Computed values

formula & case & theory & remark & result \\
\hline
gaseous Pd(NH2)(hfac) & name: amido(hexafluoroacetylacetonato)palladium & G0W0@ωB97X-D3(BJ)//ωB97X-D3(BJ) & not checked against measurements & binding energy of occupied level 31 (counted from the highest, with levels of like energy grouped) 41.1 eV \\
gaseous Cu(nacnac)(CNMe) & name: (N,N'-dimethyl-2,4-pentanediiminato)(methyl isocyanide)copper & G0W0@ωB97X-D3(BJ)//ωB97X-D3(BJ) & not checked against measurements & binding energy of occupied level 31 (counted from the highest, with levels of like energy grouped) 23.5 eV; binding energy of occupied level 32 (counted from the highest, with levels of like energy grouped) 25.2 eV; binding energy of occupied level 33 (counted from the highest, with levels of like energy grouped) 27.1 eV; binding energy of occupied level 34 (counted from the highest, with levels of like energy grouped) 30.1 eV \\